Calculations on Ag2KS4Sb (space group #121) (lattice parameters and atomic positions from r2SCAN+rVV10) with HSE06 with spin-orbit coupling yield a calculated energy band gap of 1.27 eV.
Calculations on Cs2O12TeW3 (space group #173) with vdW-DF3-opt2 yield a calculated energy band gap of 2.77 eV.